DFT results

- InGaZnO4 in the amorphous phase, O atom (neighbours Ga at 1.80 Å (which has 4 O), Zn at 1.91 Å (4 O), In at 2.18 Å (5 O)), no defects, quench #1, broadening = 1 eV, energy calibrated to expt. ZnO peak: LAK with a full core hole on r²SCAN geometries (remark: such values missed their lab check; a learned potential made the glass) onset of the O K-edge absorption (where the cross-section reaches 0.25 Mb) 531.92 eV, centroid of the O K-edge absorption (over 528 to 548 eV) 538.62 eV, peak energy of the O K-edge absorption (1st of 4 peaks) 535.1 eV, peak energy of the O K-edge absorption (2nd of 4 peaks) 537.2 eV, peak energy of the O K-edge absorption (3rd of 4 peaks) 539.8 eV, peak energy of the O K-edge absorption (4th of 4 peaks) 545.9 eV